First-principles data

1. YAuPd4 (No. 216): r²SCAN longitudinal speed of sound in a polycrystal 4.439 km/s, transverse speed of sound in a polycrystal 2.228 km/s, elastic Debye temperature 287.4 K